{"formula": "CsNa2SbSe3S", "sg": "Cm, No. 8", "xc": "r2SCAN", "cell volume per atom [Å³/atom]": 32.9}
{"formula": "SrAl2C2", "sg": "P-3m1, No. 164", "xc": "r2SCAN", "cell parameter a [Å]": 3.519, "cell length c [Å]": 6.584, "theoretical density [g/cm³]": 3.895, "average nearest-neighbor distance [Å]": 2.237}
{"formula": "CdHg2MgSSe3", "sg": "Pm, No. 6", "xc": "PBEsol", "G_H [GPa]": 14.49, "VRH Young's modulus [GPa]": 39.74, "maximum zone-centre phonon frequency ω_max of the modelled cell [1/cm]": 323.3, "mixing enthalpy with respect to Pm Cd3MgSSe3 and Pm Hg3MgSSe3 [meV per atom]": 5.013, "ν (Hill average)": 0.371, "polycrystalline longitudinal elastic wave velocity v_l [km/s]": 3.381}
{"formula": "ordered Cd0.5Hg0.5S", "sg": "Pmc21, No. 26", "xc": "r2SCAN+D3(BJ)-ATM", "cell volume per atom [Å³/atom]": 25.4}
{"formula": "SrIn2H2", "sg": "P-3m1, No. 164", "xc": "r2SCAN", "cell volume per atom [Å³/atom]": 19.7}
{"formula": "LaAg2Al3", "sg": "P6/mmm, No. 191", "xc": "PBEsol", "bulk modulus K [GPa]": 92}
{"formula": "ScInAl2N4", "sg": "P2/m", "xc": "SCAN0", "calculated E_g (direct) [eV]": 4.198}
{"formula": "NbW2Au3", "sg": "P4/mmm, No. 123", "xc": "PBEsol+DMFT", "maximum long-time d-shell magnetic moment in the paramagnetic phase [μB]": 0.131, "max. d-shell μ_inst [μB]": 1.754, "quasiparticle mass enhancement": 1.034}